First-principles data

- BaPbO3 (Imma), -1% uniaxial strain along [100]: GLLB-SC (remark: doubtful: the differences between the cells may be largely numerical noise or rounding) hole effective mass (harmonic mean over directions) 0.663 m₀
- ScAlN2 (#164), ε_biax = +1.5% in the (0001) plane, all other strains zero: rSCAN calculated Eg (direct) 1.891 eV
- NdZn2Si2 (#139), under 8 GPa pressure: PBEsol electronic DOS in a window of about ±0.2 eV centered on the Fermi energy 1.411 states/eV per atom, spin polarization near EF 69.82 %, maximum atom-resolved spin moment 3.067 Bohr magnetons
- InGaPAs (#156), under 2 GPa pressure: PBEsol V/N 23.3 A^3/atom
- ZnSiO3 (#44): SevenNet-l3i5+D3(BJ) (machine-learned potential) bulk modulus 189 GPa [observed: ZnSiO3 (ilmenite): bulk modulus 216 GPa (K' assumed 4, static compression XRD)]
- AsTe (#225): PBEsol V/N 25.4 A^3/atom
- LaGa2 (#191), biaxial ε∥ = -0.75%, (0001) plane: PBEsol out-of-plane strain normal to (0001) 0.581 %
- tetragonal perovskite SrRuO3 (#140), ε_biax = -2.4% in the (001) plane, all other strains zero: MACE-MPA-0 (machine-learned potential) strain energy per atom 16.34 meV per atom, mean in-plane stress σ∥ (positive = tensile) -9.233 GPa
- Ag2Li2Ta3NbO12 (#146), biaxial ε∥ = -0.8%, (0001) plane: PBEsol V/N 11.3 A^3/atom
- WTiMo2Te8 (#25): rev-vdW-DF2 unit-cell parameter a 3.569 angstrom, b lattice parameter 13.82 angstrom, lattice parameter c 6.216 angstrom, theoretical density 7.826 g cm⁻³, average nearest-neighbor distance 2.739 angstrom
- Pb2AsPS6 (C2/m): rSCAN (remark: doubtful: it includes the strain energy of another functional's geometry) E_form -0.10 eV/atom
- LiI (Fm-3m): PBEsol bulk modulus 23 GPa [observed: bulk modulus 17.2 GPa (rock-salt)]